Calculated properties

amorphous In-Zn-O with In:Zn = 1:3, O atom (neighbours Zn at 1.90 Å (which has 4 O), Zn at 1.92 Å (4 O), Zn at 2.01 Å (4 O), Zn at 2.06 Å (5 O)), undefected host, quenched structure no. 5, broadening width 1 eV, energies corrected to reproduce the experimental peak in ZnO by r²SCAN with half a core hole (remark: such values missed their lab check; a learned potential made the glass) → onset of the O K-edge absorption (where the cross-section reaches 0.25 Mb) 531.94 eV, centroid of the O K-edge absorption (over 528 to 548 eV) 539.14 eV, peak energy of the O K-edge absorption (1st of 3 peaks) 534.4 eV, peak energy of the O K-edge absorption (2nd of 3 peaks) 542.0 eV, peak energy of the O K-edge absorption (3rd of 3 peaks) 544.3 eV
InGaZnO<sub>4</sub> in a low-density amorphous state at 5.24 g/cm³, O atom (neighbours Ga at 1.75 Å (which has 3 O), Zn at 1.98 Å (5 O), Zn at 2.01 Å (4 O); 3.06 Å from the defect) at an O vacancy (charge +2; the missing O was bonded to 2 Ga and 1 Zn; nearest metals Ga at 2.3 Å, Ga at 2.8 Å, Zn at 3.4 Å and In at 4.0 Å), 1 eV line broadening, absolute energy scale set by the measured peak of ZnO by r²SCAN with a full core hole (remark: such values missed their lab check; a learned potential made the glass) → onset of the O K-edge absorption (where the cross-section reaches 0.25 Mb) 530.27 eV, centroid of the O K-edge absorption (over 528 to 548 eV) 538.38 eV, peak energy of the O K-edge absorption (1st of 4 peaks) 530.8 eV, peak energy of the O K-edge absorption (2nd of 4 peaks) 534.1 eV, peak energy of the O K-edge absorption (3rd of 4 peaks) 536.5 eV, peak energy of the O K-edge absorption (4th of 4 peaks) 539.0 eV
a-In–Ga–Zn–O with cation ratio In:Ga:Zn = 2:1:3, O atom (neighbours Zn at 1.90 Å (which has 4 O), Zn at 1.92 Å (5 O), In at 2.17 Å (6 O), Zn at 2.50 Å (5 O)), undefected host, quenched structure no. 1, broadening width 1 eV, energies corrected to reproduce the experimental peak in ZnO by r²SCAN with a full core hole (remark: such values missed their lab check; a learned potential made the glass) → onset of the O K-edge absorption (where the cross-section reaches 0.25 Mb) 531.35 eV, centroid of the O K-edge absorption (over 528 to 548 eV) 538.75 eV, peak energy of the O K-edge absorption (1st of 4 peaks) 532.8 eV, peak energy of the O K-edge absorption (2nd of 4 peaks) 534.7 eV, peak energy of the O K-edge absorption (3rd of 4 peaks) 538.4 eV, peak energy of the O K-edge absorption (4th of 4 peaks) 545.4 eV
amorphous In-Ga-O with In:Ga = 3:1, mean spectrum of 8 random O atoms, undefected host, quenched structure no. 5, broadening width 1 eV, energies corrected to reproduce the experimental peak in ZnO by r²SCAN with a full core hole (remark: such values missed their lab check; a learned potential made the glass) → onset of the O K-edge absorption (where the cross-section reaches 0.25 Mb) 531.78 eV, centroid of the O K-edge absorption (over 528 to 548 eV) 538.35 eV, peak energy of the O K-edge absorption (1st of 2 peaks) 533.8 eV, peak energy of the O K-edge absorption (2nd of 2 peaks) 536.8 eV
amorphous Ga-Zn-O with Ga:Zn = 2:1, O atom (neighbours Ga at 1.83 Å (which has 4 O), Zn at 1.86 Å (4 O), Zn at 1.95 Å (4 O)), undefected host, quenched structure no. 6, broadening width 1 eV, energies corrected to reproduce the experimental peak in ZnO by r²SCAN with half a core hole (remark: such values missed their lab check; a learned potential made the glass) → onset of the O K-edge absorption (where the cross-section reaches 0.25 Mb) 532.12 eV, centroid of the O K-edge absorption (over 528 to 548 eV) 539.27 eV, peak energy of the O K-edge absorption (1st of 2 peaks) 535.8 eV, peak energy of the O K-edge absorption (2nd of 2 peaks) 538.5 eV
amorphous Ga-Zn oxide (Ga:Zn = 5:1), O atom (neighbours Ga at 1.88 Å (which has 5 O), Ga at 2.01 Å (5 O), Zn at 2.02 Å (4 O), Zn at 2.30 Å (4 O)), defect-free, quenched sample 5, 1 eV broadening, energy scale calibrated to ZnO's measured peak by r²SCAN with a full core hole (remark: such values missed their lab check; a learned potential made the glass) → onset of the O K-edge absorption (where the cross-section reaches 0.25 Mb) 532.49 eV, centroid of the O K-edge absorption (over 528 to 548 eV) 538.57 eV, peak energy of the O K-edge absorption (1st of 3 peaks) 534.4 eV, peak energy of the O K-edge absorption (2nd of 3 peaks) 537.2 eV, peak energy of the O K-edge absorption (3rd of 3 peaks) 541.6 eV
a-In–Ga–Zn–O with cation ratio In:Ga:Zn = 2:2:1, O atom (of a hydroxyl; neighbours Zn at 2.04 Å (which has 5 O), In at 2.23 Å (6 O), In at 2.38 Å (7 O); H at 0.970 Å; 0.97 Å from the defect) at interstitial H (charge +1; as a hydroxyl; nearest metals In at 2.5 Å, In at 2.7 Å, In at 2.7 Å, In at 2.7 Å and Zn at 2.7 Å), 1 eV line broadening, absolute energy scale set by the measured peak of ZnO by r²SCAN with a full core hole (remark: such values missed their lab check; a learned potential made the glass; includes a lasting rearrangement of the glass) → onset of the O K-edge absorption (where the cross-section reaches 0.25 Mb) 533.48 eV, centroid of the O K-edge absorption (over 528 to 548 eV) 539.50 eV, peak energy of the O K-edge absorption (1st of 2 peaks) 536.7 eV, peak energy of the O K-edge absorption (2nd of 2 peaks) 541.3 eV
amorphous In<sub>2</sub>O<sub>3</sub>, O atom (neighbours In at 2.07 Å (which has 4 O), In at 2.11 Å (5 O), In at 2.14 Å (5 O); 2.1 Å from the defect) at an O vacancy (charge +2; the missing O was bonded to 4 In; nearest metals In at 2.2 Å, In at 2.6 Å, In at 2.7 Å, In at 2.8 Å and In at 3.6 Å), 1 eV line broadening, absolute energy scale set by the measured peak of ZnO by r²SCAN with half a core hole (remark: such values missed their lab check; a learned potential made the glass; includes a lasting rearrangement of the glass) → onset of the O K-edge absorption (where the cross-section reaches 0.25 Mb) 531.44 eV, centroid of the O K-edge absorption (over 528 to 548 eV) 537.96 eV, peak energy of the O K-edge absorption (1st of 3 peaks) 533.9 eV, peak energy of the O K-edge absorption (2nd of 3 peaks) 536.5 eV, peak energy of the O K-edge absorption (3rd of 3 peaks) 538.7 eV
a-In–Ga–Zn–O with cation ratio In:Ga:Zn = 1:4:1, mean spectrum of 8 random O atoms, undefected host, quenched structure no. 8, broadening width 1 eV, energies corrected to reproduce the experimental peak in ZnO by LAK with a full core hole on r²SCAN geometries (remark: such values missed their lab check; a learned potential made the glass) → onset of the O K-edge absorption (where the cross-section reaches 0.25 Mb) 532.57 eV, centroid of the O K-edge absorption (over 528 to 548 eV) 538.72 eV, peak energy of the O K-edge absorption (1st of 2 peaks) 534.7 eV, peak energy of the O K-edge absorption (2nd of 2 peaks) 538.2 eV
a-In–Ga–Zn–O with cation ratio In:Ga:Zn = 1:3:2, O atom (neighbours Ga at 1.86 Å (which has 4 O), Ga at 1.92 Å (5 O), In at 2.13 Å (5 O)), undefected host, quenched structure no. 7, broadening width 1 eV, energies corrected to reproduce the experimental peak in ZnO by r²SCAN with half a core hole (remark: such values missed their lab check; a learned potential made the glass) → onset of the O K-edge absorption (where the cross-section reaches 0.25 Mb) 532.31 eV, centroid of the O K-edge absorption (over 528 to 548 eV) 538.93 eV, peak energy of the O K-edge absorption (the only peak) 537.3 eV
amorphous Ga-Zn-O with Ga:Zn = 1:5, O atom (neighbours Ga at 1.83 Å (which has 4 O), Ga at 1.84 Å (4 O), Zn at 1.96 Å (4 O)), undefected host, quenched structure no. 4, broadening width 1 eV, energies corrected to reproduce the experimental peak in ZnO by LAK with a full core hole on r²SCAN geometries (remark: such values missed their lab check; a learned potential made the glass) → onset of the O K-edge absorption (where the cross-section reaches 0.25 Mb) 532.44 eV, centroid of the O K-edge absorption (over 528 to 548 eV) 538.88 eV, peak energy of the O K-edge absorption (1st of 3 peaks) 534.6 eV, peak energy of the O K-edge absorption (2nd of 3 peaks) 537.6 eV, peak energy of the O K-edge absorption (3rd of 3 peaks) 541.3 eV
amorphous In-Ga-O with In:Ga = 1:2, O atom (of a hydroxyl; neighbours Ga at 1.93 Å (which has 5 O), In at 2.41 Å (7 O); H at 0.971 Å; 0.97 Å from the defect) at interstitial H (charge +1; as a hydroxyl; nearest metals Ga at 2.3 Å, In at 2.7 Å, Ga at 3.1 Å, In at 3.3 Å and Ga at 3.3 Å), 1 eV line broadening, absolute energy scale set by the measured peak of ZnO by r²SCAN with half a core hole (remark: such values missed their lab check; a learned potential made the glass) → onset of the O K-edge absorption (where the cross-section reaches 0.25 Mb) 534.14 eV, centroid of the O K-edge absorption (over 528 to 548 eV) 539.75 eV, peak energy of the O K-edge absorption (1st of 3 peaks) 536.9 eV, peak energy of the O K-edge absorption (2nd of 3 peaks) 539.2 eV, peak energy of the O K-edge absorption (3rd of 3 peaks) 546.2 eV
amorphous In-Ga-O with In:Ga = 2:1, O atom (of a hydroxyl; neighbours In at 2.17 Å (which has 6 O), In at 2.19 Å (6 O), In at 2.24 Å (6 O); H at 1.013 Å; 1.01 Å from the defect) at interstitial H (charge +1; as a hydroxyl; nearest metals In at 2.4 Å, In at 2.6 Å, In at 2.7 Å, In at 2.7 Å and Ga at 2.9 Å), 1 eV line broadening, absolute energy scale set by the measured peak of ZnO by LAK with a full core hole on r²SCAN geometries (remark: such values missed their lab check; a learned potential made the glass) → onset of the O K-edge absorption (where the cross-section reaches 0.25 Mb) 533.40 eV, centroid of the O K-edge absorption (over 528 to 548 eV) 539.59 eV, peak energy of the O K-edge absorption (1st of 4 peaks) 534.6 eV, peak energy of the O K-edge absorption (2nd of 4 peaks) 538.1 eV, peak energy of the O K-edge absorption (3rd of 4 peaks) 540.3 eV, peak energy of the O K-edge absorption (4th of 4 peaks) 546.8 eV
amorphous In-Zn-O with In:Zn = 2:1, O atom (neighbours Zn at 1.98 Å (which has 4 O), In at 2.20 Å (6 O), In at 2.26 Å (5 O), Zn at 2.27 Å (5 O)), undefected host, quenched structure no. 4, broadening width 1 eV, energies corrected to reproduce the experimental peak in ZnO by r²SCAN with half a core hole (remark: such values missed their lab check; a learned potential made the glass) → onset of the O K-edge absorption (where the cross-section reaches 0.25 Mb) 531.41 eV, centroid of the O K-edge absorption (over 528 to 548 eV) 537.91 eV, peak energy of the O K-edge absorption (1st of 3 peaks) 534.3 eV, peak energy of the O K-edge absorption (2nd of 3 peaks) 537.3 eV, peak energy of the O K-edge absorption (3rd of 3 peaks) 544.2 eV
amorphous In-Ga-O with In:Ga = 1:1, O atom (neighbours Ga at 1.89 Å (which has 4 O), Ga at 1.93 Å (4 O), Ga at 1.94 Å (4 O); 2.34 Å from the defect) at an O vacancy (charge 0; the missing O was bonded to 2 In and 2 Ga; nearest metals In at 2.0 Å, Ga at 2.0 Å, Ga at 2.4 Å, In at 2.9 Å and In at 3.4 Å), 1 eV line broadening, absolute energy scale set by the measured peak of ZnO by r²SCAN with half a core hole (remark: such values missed their lab check; a learned potential made the glass) → onset of the O K-edge absorption (where the cross-section reaches 0.25 Mb) 532.29 eV, centroid of the O K-edge absorption (over 528 to 548 eV) 538.70 eV, peak energy of the O K-edge absorption (1st of 3 peaks) 534.9 eV, peak energy of the O K-edge absorption (2nd of 3 peaks) 537.8 eV, peak energy of the O K-edge absorption (3rd of 3 peaks) 541.7 eV
amorphous In-Ga-Zn oxide (In:Ga:Zn = 1:3:6), mean spectrum of 8 random O atoms, defect-free, quenched sample 5, 1 eV broadening, energy scale calibrated to ZnO's measured peak by r²SCAN with half a core hole (remark: such values missed their lab check; a learned potential made the glass) → onset of the O K-edge absorption (where the cross-section reaches 0.25 Mb) 532.00 eV, centroid of the O K-edge absorption (over 528 to 548 eV) 538.88 eV, peak energy of the O K-edge absorption (the only peak) 535.7 eV
a-In–Ga–Zn–O with cation ratio In:Ga:Zn = 2:3:1, O atom (neighbours In at 2.17 Å (which has 5 O), In at 2.21 Å (6 O), In at 2.21 Å (5 O), In at 2.23 Å (6 O)), undefected host, quenched structure no. 7, broadening width 1 eV, energies corrected to reproduce the experimental peak in ZnO by r²SCAN with half a core hole (remark: such values missed their lab check; a learned potential made the glass) → onset of the O K-edge absorption (where the cross-section reaches 0.25 Mb) 531.24 eV, centroid of the O K-edge absorption (over 528 to 548 eV) 538.60 eV, peak energy of the O K-edge absorption (1st of 3 peaks) 532.8 eV, peak energy of the O K-edge absorption (2nd of 3 peaks) 537.2 eV, peak energy of the O K-edge absorption (3rd of 3 peaks) 540.1 eV
amorphous Ga-Zn-O with Ga:Zn = 1:2, O atom (neighbours Zn at 1.89 Å (which has 4 O), Zn at 1.92 Å (4 O), Zn at 2.00 Å (4 O), Zn at 2.13 Å (3 O); 3.31 Å from the defect) at an O vacancy (charge 0; the missing O was bonded to 1 Ga and 2 Zn; nearest metals Zn at 1.6 Å, Zn at 1.6 Å, Ga at 1.6 Å, Zn at 3.3 Å and Zn at 3.4 Å), 1 eV line broadening, absolute energy scale set by the measured peak of ZnO by r²SCAN with half a core hole (remark: such values missed their lab check; a learned potential made the glass) → onset of the O K-edge absorption (where the cross-section reaches 0.25 Mb) 531.70 eV, centroid of the O K-edge absorption (over 528 to 548 eV) 538.96 eV, peak energy of the O K-edge absorption (1st of 3 peaks) 535.6 eV, peak energy of the O K-edge absorption (2nd of 3 peaks) 540.2 eV, peak energy of the O K-edge absorption (3rd of 3 peaks) 545.9 eV
a-In–Ga–Zn–O with cation ratio In:Ga:Zn = 4:1:1, O atom (neighbours In at 2.23 Å (which has 6 O), In at 2.23 Å (6 O), In at 2.23 Å (6 O)), undefected host, quenched structure no. 7, broadening width 1 eV, energies corrected to reproduce the experimental peak in ZnO by r²SCAN with half a core hole (remark: such values missed their lab check; a learned potential made the glass) → onset of the O K-edge absorption (where the cross-section reaches 0.25 Mb) 530.66 eV, centroid of the O K-edge absorption (over 528 to 548 eV) 537.66 eV, peak energy of the O K-edge absorption (1st of 3 peaks) 532.9 eV, peak energy of the O K-edge absorption (2nd of 3 peaks) 535.7 eV, peak energy of the O K-edge absorption (3rd of 3 peaks) 539.4 eV
a-In–Ga–Zn–O with cation ratio In:Ga:Zn = 3:2:1, O atom (of a hydroxyl; neighbours In at 2.15 Å (which has 6 O), In at 2.19 Å (5 O), Zn at 2.42 Å (5 O); H at 0.985 Å; 0.98 Å from the defect) at interstitial H (charge +1; as a hydroxyl; nearest metals In at 2.4 Å, In at 2.6 Å, Ga at 2.6 Å, Ga at 2.6 Å and Zn at 2.7 Å), 1 eV line broadening, absolute energy scale set by the measured peak of ZnO by r²SCAN with half a core hole (remark: such values missed their lab check; a learned potential made the glass) → onset of the O K-edge absorption (where the cross-section reaches 0.25 Mb) 533.35 eV, centroid of the O K-edge absorption (over 528 to 548 eV) 539.77 eV, peak energy of the O K-edge absorption (1st of 2 peaks) 535.0 eV, peak energy of the O K-edge absorption (2nd of 2 peaks) 540.3 eV
amorphous In-Zn oxide (In:Zn = 1:1), O atom (of a hydroxyl; neighbours In at 2.13 Å (which has 6 O), In at 2.24 Å (6 O); H at 0.975 Å; 0.98 Å from the defect) at interstitial H (charge +1; as a hydroxyl; nearest metals In at 2.6 Å, In at 2.6 Å, In at 2.8 Å, Zn at 2.9 Å and Zn at 3.1 Å), 1 eV broadening, energy scale calibrated to ZnO's measured peak by LAK with a full core hole on r²SCAN geometries (remark: such values missed their lab check; a learned potential made the glass) → onset of the O K-edge absorption (where the cross-section reaches 0.25 Mb) 533.07 eV, centroid of the O K-edge absorption (over 528 to 548 eV) 538.94 eV, peak energy of the O K-edge absorption (the only peak) 537.0 eV
amorphous In-Zn oxide (In:Zn = 1:2), O atom (neighbours Zn at 2.02 Å (which has 5 O), Zn at 2.06 Å (4 O), In at 2.38 Å (6 O), In at 2.41 Å (6 O), In at 2.42 Å (6 O)), defect-free, quenched sample 4, 1 eV broadening, energy scale calibrated to ZnO's measured peak by r²SCAN with half a core hole (remark: such values missed their lab check; a learned potential made the glass) → onset of the O K-edge absorption (where the cross-section reaches 0.25 Mb) 531.49 eV, centroid of the O K-edge absorption (over 528 to 548 eV) 538.01 eV, peak energy of the O K-edge absorption (1st of 3 peaks) 533.8 eV, peak energy of the O K-edge absorption (2nd of 3 peaks) 537.6 eV, peak energy of the O K-edge absorption (3rd of 3 peaks) 543.4 eV
a-In–Ga–Zn–O with cation ratio In:Ga:Zn = 1:1:2, O atom (neighbours Ga at 1.81 Å (which has 4 O), Zn at 1.96 Å (4 O), In at 2.02 Å (5 O)), undefected host, quenched structure no. 8, broadening width 1 eV, energies corrected to reproduce the experimental peak in ZnO by LAK with a full core hole on r²SCAN geometries (remark: such values missed their lab check; a learned potential made the glass) → onset of the O K-edge absorption (where the cross-section reaches 0.25 Mb) 531.84 eV, centroid of the O K-edge absorption (over 528 to 548 eV) 538.51 eV, peak energy of the O K-edge absorption (the only peak) 535.9 eV
amorphous In-Ga-Zn oxide (In:Ga:Zn = 3:1:2), O atom (neighbours Zn at 1.98 Å (which has 4 O), Zn at 2.04 Å (4 O), In at 2.18 Å (5 O), In at 2.26 Å (5 O); 2.41 Å from the defect) at an O vacancy (charge +2; the missing O was bonded to 2 In and 1 Zn; nearest metals Zn at 2.2 Å, In at 2.6 Å, In at 2.6 Å, Zn at 2.9 Å and In at 3.1 Å), 1 eV broadening, energy scale calibrated to ZnO's measured peak by r²SCAN with a full core hole (remark: such values missed their lab check; a learned potential made the glass) → onset of the O K-edge absorption (where the cross-section reaches 0.25 Mb) 531.93 eV, centroid of the O K-edge absorption (over 528 to 548 eV) 538.20 eV, peak energy of the O K-edge absorption (1st of 2 peaks) 534.8 eV, peak energy of the O K-edge absorption (2nd of 2 peaks) 546.9 eV
amorphous Ga<sub>2</sub>O<sub>3</sub>, mean spectrum of 8 random O atoms, undefected host, quenched structure no. 5, broadening width 1 eV, energies corrected to reproduce the experimental peak in ZnO by r²SCAN with half a core hole (remark: such values missed their lab check; a learned potential made the glass) → onset of the O K-edge absorption (where the cross-section reaches 0.25 Mb) 532.67 eV, centroid of the O K-edge absorption (over 528 to 548 eV) 539.45 eV, peak energy of the O K-edge absorption (the only peak) 535.3 eV
amorphous Ga-Zn-O with Ga:Zn = 1:1, O atom (neighbours Zn at 1.93 Å (which has 4 O), Ga at 1.95 Å (4 O), Zn at 2.07 Å (4 O), Zn at 2.16 Å (4 O)), undefected host, quenched structure no. 8, broadening width 1 eV, energies corrected to reproduce the experimental peak in ZnO by r²SCAN with a full core hole (remark: such values missed their lab check; a learned potential made the glass) → onset of the O K-edge absorption (where the cross-section reaches 0.25 Mb) 532.36 eV, centroid of the O K-edge absorption (over 528 to 548 eV) 538.20 eV, peak energy of the O K-edge absorption (the only peak) 534.8 eV
amorphous In-Zn-O with In:Zn = 5:1, O atom (neighbours Zn at 2.00 Å (which has 4 O), In at 2.03 Å (5 O), In at 2.23 Å (6 O), In at 2.39 Å (6 O); 2.11 Å from the defect) at an O vacancy (charge +2; the missing O was bonded to 4 In; nearest metals In at 1.8 Å, In at 2.4 Å, In at 2.9 Å, In at 3.0 Å and Zn at 3.2 Å), 1 eV line broadening, absolute energy scale set by the measured peak of ZnO by LAK with a full core hole on r²SCAN geometries (remark: such values missed their lab check; a learned potential made the glass) → onset of the O K-edge absorption (where the cross-section reaches 0.25 Mb) 531.38 eV, centroid of the O K-edge absorption (over 528 to 548 eV) 538.13 eV, peak energy of the O K-edge absorption (1st of 2 peaks) 533.5 eV, peak energy of the O K-edge absorption (2nd of 2 peaks) 537.4 eV
amorphous In-Zn-O with In:Zn = 1:5, O atom (neighbours Zn at 1.93 Å (which has 4 O), Zn at 1.99 Å (4 O), Zn at 2.04 Å (4 O), Zn at 2.07 Å (5 O)), undefected host, quenched structure no. 2, broadening width 1 eV, energies corrected to reproduce the experimental peak in ZnO by r²SCAN with half a core hole (remark: such values missed their lab check; a learned potential made the glass) → onset of the O K-edge absorption (where the cross-section reaches 0.25 Mb) 531.53 eV, centroid of the O K-edge absorption (over 528 to 548 eV) 538.78 eV, peak energy of the O K-edge absorption (1st of 5 peaks) 534.5 eV, peak energy of the O K-edge absorption (2nd of 5 peaks) 536.2 eV, peak energy of the O K-edge absorption (3rd of 5 peaks) 537.8 eV, peak energy of the O K-edge absorption (4th of 5 peaks) 540.6 eV
a-In–Ga–Zn–O with cation ratio In:Ga:Zn = 10:1:1, O atom (neighbours In at 2.15 Å (which has 5 O), In at 2.23 Å (5 O), In at 2.29 Å (6 O), In at 2.33 Å (5 O)), undefected host, quenched structure no. 6, broadening width 1 eV, energies corrected to reproduce the experimental peak in ZnO by r²SCAN with a full core hole (remark: such values missed their lab check; a learned potential made the glass) → onset of the O K-edge absorption (where the cross-section reaches 0.25 Mb) 531.20 eV, centroid of the O K-edge absorption (over 528 to 548 eV) 537.92 eV, peak energy of the O K-edge absorption (1st of 2 peaks) 532.7 eV, peak energy of the O K-edge absorption (2nd of 2 peaks) 537.7 eV